Calculated properties

| compound | space group | case | functional | remark | result |
|---|---|---|---|---|---|
| sodium palladium germanide Na<sub>3</sub>Pd<sub>4</sub>Ge<sub>4</sub> | I-43m, no. 217 | - | DFT (r2SCAN) | - | density 5.85 g/cm³; energy above competing phases 20 meV/atom; cohesive energy 3.60 eV/atom; states at Fermi level 0.31 per eV per atom |
| SiAs<sub>4</sub>Se<sub>8</sub>(210) | F-43m, no. 216 | - | r²SCAN+rVV10 | perhaps lowered by a distortion | surface energy 0.29 J/m² |
| Ca<sub>3</sub>SbO | Pm-3m, no. 221 | - | r²SCAN+rVV10 | - | net moment 0.00 μB per atom |
| MnPd5Cd2 | C2/m | (001) surface | DFT (r2SCAN) | on (001), next to Pd | barrier to splitting adsorbed H2S in r2SCAN 0.22 eV; transition-state energy for splitting H2S in r2SCAN -0.16 eV |